DFT results

AgNCS (space group #11)
functional: MS0
conduction-band effective mass: 0.59 m0

Mg2SnSiN4 (space group #4), neutral missing N atom (site 1 of 4), periodic cell with 32 atoms
functional: DFT (LDA)
total magnetization of the cell: 0.998 μB
maximum site-projected spin moment: 0.290 μB